| crystal | space group | system | theory | remark | result |
|---|---|---|---|---|---|
| clean W(110) | - | reaction Hf(OiPr)4 → Hf(OiPr)3* + OiPr* (Hf(OiPr)4 = tetraisopropoxohafnium) at a full inhibitor layer of acetylacetone (enol) (bound by Hacac → C5H7O2* + ½ H2; 2.7 per nm²), 1.48 nm² of surface per supercell | optB88-vdW//r2SCAN+rVV10 | not checked against measurements; an unconfirmed saddle | saddle-point energy relative to the isolated reactants 1.87 eV; activation barrier relative to the adsorbed state 3.02 eV; change in transition-state energy due to the inhibitor (inhibited − uninhibited, most favorable site on each) 4.93 eV |
| low-density amorphous InGaZnO4 (5.24 g/cm³) | - | O atom (bonded to 3 In at 2.08 to 2.26 Å), defect-free, melt-quenched sample 5 | r²SCAN | such values missed their lab check; a learned potential made the glass | nuclear quadrupole coupling constant C_Q of ¹⁷O -2.20 MHz; η (EFG) 0.60 |
| an extra Ni atom in hydrogenated amorphous silicon nitride (SiN:H) with 20% H | - | charge +1, Fermi level at mid-gap, mean over cells' lowest sites | r²SCAN | not checked against measurements; the glass is a bond-switching model | solution energy relative to bulk Ni 1.70 eV; solution energy relative to an isolated Ni atom -2.89 eV |
| amorphous In-Ga-Zn oxide (In:Ga:Zn = 2:2:1) | - | O atom (bonded to 3 In and 1 Zn at 1.94 to 2.29 Å), defect-free, quenched sample 1 | LAK on r2SCAN geometries | such values missed their lab check; a learned potential made the glass | nuclear quadrupole coupling constant C_Q of ¹⁷O -2.41 MHz |
| Ir cluster with 2 atoms on Ru(0001) | - | lowest-energy structure found, unreacted with the surface | r2SCAN+rVV10 | this method missed its lab check | average adatom–adatom binding energy per atom of the cluster, isolated-adatom reference (positive = attractive) 0.21 eV; energy required to detach a single atom from the cluster onto the bare surface as an isolated adatom 0.41 eV; energy per atom above the bulk-metal reference 1.24 eV; average energy per atom needed to remove all atoms of the cluster from the surface to vacuum as free atoms 6.34 eV |
| interstitial hydrogen in amorphous Ga2O3 | - | EF at CBM, ½H2 as reference state, 180-atom structure no. 8 | r²SCAN | a learned potential made the glass; not checked against measurements | minimum formation energy among the sites for charge +1 -0.29 eV; energy of formation at the most favourable site (charge -1, only the hydride included at -1) 0.37 eV |
| isolated slab with 8 metal-atom layers built from bulk ferroelectric Pca21 Hf0.5Zr0.5O2 in the (011) orientation | - | c as the polar axis, Hf layers alternating with Zr layers, each surface carrying 1 adsorbed HCl per 37 Å² | LDA on r2SCAN+rVV10 geometries | not checked against measurements; includes the effect of the field from its faces' net charge; it may have no barrier to the lower form; rough, as the bare film leaves this phase; only metastable | reaction energy per HCl taken up by the bare film (negative if exothermic) -1.470 eV |
| gaseous Ta(SH) | - | name: (sulfanyl)tantalum | binary-encounter-Bethe (BEB) theory on Hartree-Fock orbitals with an ωB97M-V threshold | not checked against measurements; Hartree-Fock's electronic state may differ from DFT's; a ground state's spin is unsure | total ionization cross section at an incident electron energy of 8 eV 0.177 Å²; total ionization cross section at an incident electron energy of 10 eV 0.918 Å²; total ionization cross section at an incident electron energy of 12 eV 2.01 Å²; total ionization cross section at an incident electron energy of 15 eV 3.84 Å²; total ionization cross section at an incident electron energy of 20 eV 6.24 Å²; total ionization cross section at an incident electron energy of 30 eV 8.71 Å² |
| perovskite GdScO3 | - | (001) film at +3% biaxial strain, space group Cc, pseudocubic axes a ≤ b, single domain at 0 K and fixed strain | DFT-LDA | not checked against measurements | lowest eigenvalue of ε(0) 17.6; second-largest eigenvalue of the total (electronic + ionic) dielectric tensor 19.2; largest principal zero-frequency dielectric constant 20.9 |
| amorphous TiO2 with 4.1 OH/nm² | - | reaction Mo(cht)(CO)3 → Mo(cht)(CO)2* + CO (Mo(cht)(CO)3 = tricarbonyl(cycloheptatriene)molybdenum), 10 Pa gas pressure, 1.46 nm² cell | transition-state theory on HSE06-D3(BJ)//r2SCAN+rVV10 | r2SCAN+rVV10 missed its lab check on sticking probabilities; one patch of a glass that a learned potential made; with estimated vibrations | log10 of the net rate per site in s⁻¹ at 150 °C, ignoring competing reactions -8.4; log10 of the net rate per site in s⁻¹ at 250 °C, ignoring competing reactions -7.0; log10 of the net rate per site in s⁻¹ at 350 °C, ignoring competing reactions -6.2; log10 of the net rate per site in s⁻¹ at 450 °C, ignoring competing reactions -5.5 |
| gaseous [GaMe2(SMe)]2 | - | - | PBE0-D3(BJ) | - | Ga-L bond length (L bound through C) 1.962 Å; Ga-L bond length (L bound through S) 2.401 Å; IAO atomic charge at the Ga center 0.67 e; atoms-in-molecules (AIM) charge of the central Ga atom 1.32 e; intramolecular distance between the two central atoms 3.223 Å |
| TaSi2 | P6_422 | (11-21) surface plane, outer planes as cut: Si/TaSi/Si/TaSi at depths of 0.0/0.1/1.5/1.6 Å | optB88-vdW//rev-vdW-DF2 | not checked against measurements | surface formation energy 2.49 J/m^2 |
| a 6-atom W cluster on Cu(100) | - | lowest form found, unreacted with the surface | GGA-PBEsol | the same calculation in r2SCAN+rVV10 missed its lab check; rests on an intact structure that is metastable against reacting with the surface | average adatom–adatom binding energy per atom of the cluster, isolated-adatom reference (positive = attractive) 2.75 eV; energy required to detach a single atom from the cluster onto the bare surface as an isolated adatom 3.08 eV; energy per atom above the bulk-metal reference 2.24 eV; average energy per atom needed to remove all atoms of the cluster from the surface to vacuum as free atoms 6.90 eV; E_frag (4 + 2 atoms, fragments adsorbed) 2.41 eV; E_frag (3 + 3 atoms, fragments adsorbed) 2.91 eV |
| one W atom on free-standing monolayer 1H-WSe2 with a vacancy of one W and three of its Se neighbours (cut from the upper face) | - | adsorbed state reached from the upper face, periodic substrate layer of 77 atoms | r2SCAN+rVV10 | - | ε_HOMO relative to E_vac on the atom's side -5.12 eV; absolute LUMO level on the vacuum scale, atom side -4.56 eV |
| reaction Al(CH3CH(CH2)CH3)2(Cp)* → Al(CH3CH(CH2)CH3)2* + (Cp)* on Al-terminated θ-CuAl2(001) | - | - | RPBE//rev-vdW-DF2 | an earlier saddle may be higher; no saddle was found on the path; the top lies below the separated reactants or products | barrier along the proposed path, relative to the gas-phase reactant 0.44 eV |
| gas-phase reaction LaCp2(nPr) → LaCp2 + nPr | - | - | a collision-limit estimate on ωB97M(2)//PBE0-D3(BJ) | not checked against measurements | upper-limit estimate of log10(k∞ / s⁻¹) at T = 200 °C -9.9; upper-limit estimate of log10(k∞ / s⁻¹) at T = 300 °C -4.9; upper-limit estimate of log10(k∞ / s⁻¹) at T = 400 °C -1.3 |
| threefold-coordinated Si atom (O_3≡Si•) near the interface of SiO2 on Si(001) (model 2) | - | 2.6 Å into the amorphous SiO2 from interface 1, total charge 0, reaction: among the atoms of Si• + HCl, a step that breaks H-Cl and Si-H and forms Si-H and Si-Cl | LC-ωPBE | one path at one site in one model; the dangling bond's spin starts on another atom; not checked against measurements | energy of the reaction-path starting point relative to the neutral dangling bond and HCl at infinite separation -0.27 eV; final-state energy relative to the isolated neutral dangling bond and gas-phase HCl -0.11 eV; E(separated products) − E(separated reactants) -0.14 eV |
| amorphous HfO2 with 6.7 OH/nm² | - | bis(ethylcyclopentadienyl)ruthenium adsorbed on a full inhibitor layer of butanethiol (bound by BuSH + OH* → C4H9S* + H2O; 3.3 per nm²), 1.19 nm² of surface per supercell | rev-vdW-DF2//r2SCAN+rVV10 | not checked against measurements; one patch of a glass that a learned potential made | adsorption energy of the intact molecule, negative when bound -0.70 eV |
| InGaZnO4 (R3m) with Nb on 25% of the Zn sites (3.1×10²¹ cm⁻³) | - | crystal with Ga and Zn in separate layers, periodic array of neutral dopants, at the undoped r2SCAN lattice, no spin-orbit coupling | HSE06 on r2SCAN geometries | this method missed its lab check | electron effective mass from the plasma frequency 0.613 m_0; ωp (unscreened) 2.63 eV |
| amorphous SiO2 with 4.1 OH/nm² | - | reaction O-H* + Hf(NMe2)4 → O-Hf(NMe2)3* + HNMe2 (Hf(NMe2)4 = tetrakis(dimethylamido)hafnium) at a full inhibitor layer of dichlorodimethylsilane (bound by SiMe2Cl2 + H* → SiC2H6Cl* + HCl; 2.8 per nm²), less one molecule per cell,, 1.45 nm² of surface per supercell | ωB97M-V//r2SCAN+rVV10 | not checked against measurements; from a constrained structure, not a true saddle; one patch of a glass that a learned potential made; the slab has a lower form | saddle-point energy relative to the isolated reactants -0.82 eV; activation barrier relative to the adsorbed state 0.09 eV |
| bare bixbyite Y2O3(111) | - | Cl atom (bonded to 3 Y of the surface) of reacted MoO2Cl2 (split into ClMoO2 (on O and Y) and Cl (on Y)), coverage 0.52 per nm² | HSE06 ΔSCF on r2SCAN+rVV10 geometries | not checked against measurements; other products may be lower | Cl 2p3/2 XPS chemical shift referenced to the Cl atom bonded to Mo in the free MoO2Cl2 molecule -3.42 eV |
| the reaction Mo((CH3)3CN)2(N(CH3)2)2* + O* → Mo(CH3C(CH2)(CH3)N)((CH3)3CN)(N(CH3)2)2* + OH* on Mo(321) | - | - | optB88-vdW//rev-vdW-DF2 | this method puts whole depositions too far uphill | energy of reaction with all species adsorbed separately -0.29 eV |
| α-PbO2-type TiO2 with 2 Ga for Ti and 2 Ta for Ti in 8 formula units | - | lowest arrangement found, stress-free, space group Cc | r2SCAN+rVV10 | not checked against measurements; the α-PbO2-type cell's phonons weren't tested | average Ga bond length 1.977 Å; Ga-site ECoN 5.9; average Ti bond length 1.939 Å; Ti-site ECoN 5.4; average Ta bond length 1.972 Å; Ta-site ECoN 5.7 |
| C_Si in δ-Ni2Si(100) (Ni termination, depth 3.1 Å) | - | lattice parameters b < a < c | BEEF-vdW on rescaled rev-vdW-DF2 geometries | the same calculation in rev-vdW-DF2 missed its lab check on pure metals | ΔE_seg (this site minus the equivalent site at 3.5 Å depth) 0.08 eV |